Calculated properties

[ωB97M-V/SMD//B3LYP-D4] the aqueous cleavage of the Si-O bond of SiF3-OSi(OH)F2 (a cluster model of SiO2) by F⁻, 3 further explicit waters, etchant at 1 mol/L, associative path (remark: this method missed its lab check; no saddle was found, so a constrained structure stands in for it): ΔG(separated reactants → TS1) for Si-O formation with 2 H transfers at 25 °C = 12.3 kJ/mol
[HSE06 ΔSCF on r2SCAN+rVV10 geometries] trimethylsilylated α-cristobalite SiO2(101) (2.4 OSiMe3/nm², 2.4 OH/nm²), N atom (in a molecule with no bond to the surface; bonded to 2 C; accepting an H bond from O) of intact adsorbed pyridine, θ = 0.61 nm⁻² (remark: not checked against measurements; one of several forms of this termination): core-level N 1s binding-energy shift (relative to N bonded to 2 C in gaseous pyridine) = -0.08 eV
[HSE06] α-quartz GeO2 [P3121], H_i, charge 0, spin 1/2, about C1 symmetry, nucleus: Ge with 4 O at 1.73 to 1.75 Å, 3.21 Å from the atom with the most spin (remark: this charge is never the stable one; the isotropic part lacks core polarization): ⁷³Ge A-tensor principal component with the smallest absolute value = -38.7 MHz, germanium-73 hyperfine tensor eigenvalue with the middle absolute value = -38.7 MHz, largest-magnitude principal value of the ⁷³Ge hyperfine tensor = -41.9 MHz
[r²SCAN] O vacancy with 2 added H atoms near the amorphous HfO2/amorphous InGa3Zn2O8 interface, 0.1 Å from interface 2 on the amorphous HfO2 side (remark: one site in one model; the defect moves or rebonds away from this site; a lower structure may be missing; the passivant doesn't stay bonded at the defect; includes a wider rearrangement of the stack; not checked against measurements): H binding energy, positive when bound, referenced to 2 separate H_i 3.8 Å into a-HfO2, EF at the VBM of a-InGa3Zn2O8 = -0.83 eV, binding energy, positive = bound, referenced to 2 separate H interstitial atoms 3.8 Å into the amorphous HfO2, at EF = E_mid(a-InGa3Zn2O8) = -0.83 eV, energy gained by binding 2 separate interstitial H atoms from 3.8 Å into a-HfO2 (positive if bound), EF at the bottom of the a-InGa3Zn2O8 conduction band = -0.83 eV
[r²SCAN] a-InGaZnO (In:Ga:Zn = 2:2:1), O atom (bonded to 2 Ga and 1 Zn at 1.82 to 1.98 Å), defect-free quenched configuration #4 (remark: such values missed their lab check; a learned potential made the glass): oxygen-17 quadrupolar coupling C_Q = 5.15 MHz, ηQ = 0.68
[harmonic transition-state theory on r2SCAN+rVV10//rev-vdW-DF2] the reaction SiCl2I2* → SiCl2I* + I* on Ru/Si-terminated CsCl-type RuSi(110) (remark: the same calculation in rev-vdW-DF2 missed its lab check on barriers; it probably has a faster way to split): log10 of the forward rate constant in s⁻¹ at 200 °C = 9.5, log10 of the forward rate constant in s⁻¹ at 300 °C = 10.2, log10 of the forward rate constant in s⁻¹ at 400 °C = 10.6, log10 of the site-normalized backward rate constant in s⁻¹ at unit coverages, 300 °C = -6.1, log10 of the reactive sticking coefficient at 300 °C = 0.0
[rev-vdW-DF2] reaction Co(tmeda)* → Co(CH3N(CH2)CH2CH2N(CH3)CH3)* + H* on Al/Co-terminated CoAl(110), tmeda: tetramethylethylenediamine (remark: this method missed its lab check; the program warned about an electronic state): energy barrier for the surface reaction from the adsorbed initial state = 0.91 eV
[r2SCAN + SOC + Boltzmann transport with a constant mean free path] ZrCuSi [Pnma], r2SCAN structure, axes b < a < c (remark: the same calculation in r2SCAN missed its lab check): ordinary Hall effect (OHE) coefficient in a weak a-axis magnetic field at 295 K (negative for electrons) = 3.82 ×10⁻¹⁰ m³/C, ordinary Hall coefficient R0 at 295 K in a weak field parallel to b (negative for electron-like carriers) = 3.91 ×10⁻¹⁰ m³/C, ordinary Hall resistivity per unit field ρH/B at 295 K for weak B along c (negative for electron-like conduction) = 1.04 ×10⁻¹⁰ m³/C, direction-averaged ordinary low-field Hall coefficient RH at 295 K (negative for electrons) = 2.92 ×10⁻¹⁰ m³/C
[PBE0-D3(BJ)//ωB97X-D3(BJ)] C6F5 + CF3 dissociation channel of the isolated C7F8 molecule, parent molecule: octafluorotoluene (remark: not checked against measurements): bond cleavage energy at 0 K = 4.41 eV
[transition-state theory on HSE06-D3(BJ)//r2SCAN+rVV10] amorphous Si3N4 with 4.3 NH2 and 4.3 NH per nm², reaction N-H* + SiH3(NSi2H6) → N-SiH2(NSi2H6)* + H2, 1.16 nm² cell, gas at 10 Pa (remark: r2SCAN+rVV10 missed its lab check on sticking probabilities; a lower path may exist; an unconfirmed saddle; its edge-sharing tetrahedra may be unusually reactive; one patch of a glass that a learned potential made; the slab has a lower form; with estimated vibrations): kB T² d ln k/dT for the reaction from the adsorbed state at 250 °C = 0.93 eV, log10(k/s⁻¹) from the adsorbed state at 250 °C = 3.1, lg(k_rev/s⁻¹), T = 250 °C = -1.9, lg of the reactive collision probability at the surface at 250 °C = -6.7
[HSE06 on r2SCAN geometries] a-InGaZnO (In:Ga:Zn = 2:1:3), O atom (bonded to 3 In and 1 Zn; 2.80 Å from the defect) at an O vacancy (charge +2; the missing O was bonded to 2 In and 1 Zn; nearest metals Zn at 2.1 Å, In at 2.2 Å, In at 2.3 Å, In at 3.3 Å and Zn at 3.5 Å) (remark: such values missed their lab check; a learned potential made the glass): oxygen-17 quadrupolar coupling C_Q = 1.83 MHz
[LAK on r2SCAN geometries] H-doped In2O3 (Ia-3, 9.5×10²⁰ cm⁻³, 2.08% of O sites substituted), neutral dopants in a periodic supercell, undoped r2SCAN lattice parameters, without SOC (remark: not checked against measurements): number of conduction-band electrons per donor = 1
[transition-state theory on rev-vdW-DF2//r2SCAN+rVV10] clean Si(001)-2x1, reaction GeH4(g) → GeH3* + H* (dissociative adsorption) at the two atoms of one dimer (bare Si and bare Si), 2.36 nm² supercell (remark: r2SCAN+rVV10 missed its lab check on barriers): log10 r (r in s⁻¹ per free site), from the gas phase at 1 Torr and 400 °C = 2.8, log10 r (r in s⁻¹ per free site), from the gas phase at 1 Torr and 600 °C = 2.9, log10 r (r in s⁻¹ per free site), from the gas phase at 1 Torr and 800 °C = 2.9, log10 r (r in s⁻¹ per free site), from the gas phase at 1 Torr and 1000 °C = 3.0, log10 k (s⁻¹) for barrier crossing from the adsorbed state, 400 °C = 9.7, log10 k (s⁻¹) for barrier crossing from the adsorbed state, 600 °C = 10.2
[r2SCAN with half a core hole] a-InGaZnO (In:Ga:Zn = 10:1:1), O atom (neighbours In at 2.07 Å (which has 5 O), In at 2.14 Å (6 O), In at 2.15 Å (5 O), In at 2.19 Å (6 O)), non-defective cell, melt-quench realization 1, spectrum broadened by 1 eV, photon energies calibrated using the experimental ZnO peak (remark: not checked against measurements; a learned potential made the glass): cross section at the 1st of 4 maxima in the O K-edge NEXAFS spectrum = 1.05 Mb, O K-edge XANES peak height (absolute cross section, 2nd of 4 peaks) = 0.74 Mb, photoabsorption cross-section σ at the 3rd of 4 O K-edge peaks = 0.90 Mb, σ_peak (O K-edge, peak 4 of 4) = 0.82 Mb
[RPBE] Σ7 (0001) twist grain boundary in hcp Ru (remark: the same calculation in r2SCAN missed its lab check): grain boundary energy = 1.051 J/m²
[r²SCAN] F_O in amorphous In-Ga-Zn-O (In:Ga:Zn = 1:1:4), originally four-coordinate O site, 1.84 Å to Ga, 1.99 Å to Zn, 2.18 Å to In, 2.25 Å to Zn, Fermi level at the bottom of the conduction band, ½F2 and ½O2 as references (remark: a learned potential made the glass; not checked against measurements; one site in one model): energy of formation for charge state +1 = -0.75 eV